Calculated properties

formula, symmetry, case, theory, remark, result
VGeSi, "F222, No. 22", +1.6% equibiaxial strain in (010), PBE, -, computed E_gap 0.00 eV
In2PAs, "I-42d, No. 122", +0.8% equibiaxial strain in (100), HSE06, -, computed E_gap 0.63 eV
W3ZrSi5, "Cm, No. 8", -, SevenNet-l3i5 (machine-learned potential), without LO-TO splitting, highest phonon wavenumber at q = 0 (without LO–TO splitting) 455 cm-1
B2NP, Pmm2, at 1.5 GPa, rev-vdW-DF2, -, V/N 12.0 Å3/atom
Ge3SiO8, R-3, +0.8% uniaxial strain along [1-100], PBE+D3, -, effective mass of electrons 0.19 m₀
Si2N2O (disilicon dinitride oxide), "Cmc21, No. 36", -, vdW-DF, -, computed E_gap 5.21 eV
PtPd2NiSi4, "Pm, No. 6", -, PBEsol, -, unit-cell edge length a 8.020 Å; b-axis length 3.487 Å; lattice constant c 8.039 Å; crystal density 8.586 g cm⁻³; avg. NN distance r_NN 2.374 Å; angle between the a and c axes of the conventional cell 95.01 °
Na3As (sodium arsenide), "P63/mmc, No. 194", -, PBE0, -, computed minimum direct band gap 1.405 eV